Calculated properties

With DFT-r2SCAN, we obtain for tin on a lattice site next to nitrogen on a lattice site (SnGe–NGe) in Ge (net magnetization 0 μB (q = +1), 1 μB (q = 0)) (remark: depends on the cell's size) a generalized coordinate change ΔQ, charge states +1/0 of 0.82 amu^½ Å and a maximum ionic displacement between the +1 and 0 charge states of 0.02 angstrom.

Calculations on gaseous GeCl4(NH3) (name: amminetetrachlorogermanium) with binary-encounter-Bethe (BEB) theory on G0W0 levels//ωB97X-D3(BJ) (remark: not checked against measurements) yield an electron-impact TICS at 12 eV of 0.290 Å², an electron-impact TICS at 15 eV of 2.97 Å², an electron-impact TICS at 20 eV of 7.80 Å², an electron-impact TICS at 30 eV of 14.3 Å², an electron-impact TICS at 50 eV of 19.4 Å² and an electron-impact TICS at 70 eV of 20.1 Å².

With r2SCAN+rVV10, we obtain for the reaction O-ZnEt* + H2O → O-Zn(OH)* + C2H6 (co-reactant's ligand exchange; following O-H* + ZnEt2 → O-ZnEt* + C2H6; the grafted Zn is bonded to one O and two OH of the surface) on hydroxylated α-Al2O3(0001) with 15.3 bridging OH per nm² (1.37 nm² surface cell) (remark: this method missed its lab check on barriers; the reference surface relaxed to a lower form) an activation energy from the adsorbed state of 1.34 eV, a TS energy relative to isolated reactants of 0.67 eV and a transition-state energy relative to the adsorbed products of 1.53 eV.

Calculations on an O atom (bonded to 3 In and 1 Ga; 3.37 Å from the defect) at interstitial H (charge +1; as a hydroxyl; nearest metals In at 2.5 Å, Ga at 2.7 Å, In at 2.7 Å, In at 2.8 Å and Ga at 2.9 Å) in a-InGaO (In:Ga = 1:1) with DFT-r2SCAN (remark: such values missed their lab check; a learned potential made the glass) yield an electric quadrupole coupling constant C_Q of the O-17 nucleus of 2.31 MHz and an asymmetry parameter of the nuclear quadrupole interaction of 0.53.

Calculations on an O atom (bonded to 1 In and 3 Zn; 3.56 Å from the defect) at an O vacancy holding one H (charge +1; as H on metal; the missing O was bonded to 2 In and 2 Zn; nearest metals Zn at 2.0 Å, Zn at 2.0 Å, In at 2.2 Å, In at 2.9 Å and Zn at 3.2 Å) in amorphous In-Zn oxide (In:Zn = 1:5) with DFT-r2SCAN (remark: not checked against measurements; a learned potential made the glass; without the cell's charged background, about 0.2 eV higher per unit of positive charge; with the core hole its sign may differ) yield an initial-state ΔBE(O 1s) vs. the O mean in the defect-free film of 0.03 eV and an O 1s BE shift (initial state only, same atom, defective minus pristine) of 0.01 eV.

Calculations on an F atom (bonded to Si of the surface) of reacted BF3 (split into BF2 (on N and Si) and F (on Si)) on adsorbate-free β-Si3N4(0001) (at a coverage of 0.67/nm²) with PBEsol ΔSCF on r2SCAN+rVV10 geometries (remark: its lab check passed, but had no case like this; the surface is metastable, as it has a lower form; other products may be lower) yield a binding energy Eb of the fluorine 1s level with respect to the vacuum level of the surface without adsorbates (calibrated to one measured line) of 691.91 eV.

Calculations on layered hexagonal (held flat) GaN with Sr on 12.5% of the cation sites and Sn on 12.5% of the cation sites (stress-free, one quasi-random Ga36Sr6Sn6N48 cell) with HSE06 on r2SCAN+rVV10 geometries (remark: not checked against measurements) yield an energy relative to the wurtzite phase of 390.5 meV per formula unit.

Calculations on the reaction AlH3(N(CH3)3)* → AlH3* + N(CH3)3* on Al/Ir-terminated IrAl(110) precovered with 9.8 F per nm² (1.02 nm² surface supercell) with RPBE//rev-vdW-DF2 (remark: the layer has a lower arrangement that the search missed; the surface itself rearranges; counts from the reactant's rearranged layer; the search may have missed a lower arrangement of the layer; may include a further rebuilding of the surface; no saddle was found on the path) yield an apparent barrier along the proposed path, referenced to the gas-phase reactant of -3.33 eV.

With PBEsol on HSE06 geometries, we obtain for a gallium-on-zirconium substitution (GaZr) in monoclinic ZrO2 (charge +2, spin 3/2, about C1 symmetry, nucleus: O with 1 Ga at 2.17 Å and 2 Zr at 2.29 to 2.36 Å, with the most spin) (remark: a lower, rearranged state exists) a ¹⁷O Fermi contact term of -8.52 MHz, an axial component of the ¹⁷O hyperfine tensor, (A∥ − A_iso)/2 of -26.9 MHz, a nuclear quadrupole coupling constant of ¹⁷O of -7.39 MHz and a local spin population from Voronoi analysis of 0.717 electrons.

With r2SCAN+rVV10, we obtain for a loss peak (mostly the umbrella of CH3 bonded to Si) in the infrared difference spectrum (after less before, reacting groups only, field normal to the surface, 20 cm-1 line width) of the step O-SiMe3* + InMe3 → O-InMe2* + SiMe4 (earlier: SiMe3(NMe2) binds at O-H and loses NMe2 as HNMe2) on OH-terminated α-cristobalite SiO2(101) with 4.9 single Si-OH groups per nm² (1.6 nm² supercell) (remark: not checked against measurements; the product may have lower forms) an IR intensity loss per cell (equivalent single line of the same peak height) of 15 km/mol.

With B2GP-PLYP-D3(BJ)//ωB97X-D3(BJ), we obtain for the gas-phase dissociative electron attachment e⁻ + Sb(OH)(OiPr)2 → Sb(OH)(OiPr) + OiPr⁻ (remark: not checked against measurements) a 0 K thermochemical threshold energy of 1.66 eV.

With rev-vdW-DF2//r2SCAN+rVV10, we obtain for the reaction Y* + 3 F* + 2 SiH4(g) → Y vacancy + YH2F(g) + 2 SiH3F(g) at a top Y atom (originally bonded to 3 O and 3 F) on fluorinated bixbyite Y2O3(111) with 3.1 F/nm² (surface unit cell of 1.94 nm²) (remark: r2SCAN+rVV10 missed its lab check on which materials etch) an overall reaction energy, normalised to the number of atoms removed of 10.49 eV.